DFT results

Ni5CuP (space group P4/mmm, tetragonal) was studied in optPBE-vdW, where its formation energy from the elements equals -0.19 eV per atom.

Within PBEsol+DMFT, MgFePdPt (space group Pmma) (Pmma order with 75% unlike pairs) is found to have a maximum dynamically screened moment of a d shell in the paramagnetic state of 2.834 μ_B and a largest equal-time local magnetic moment of any d shell of 2.944 μ_B.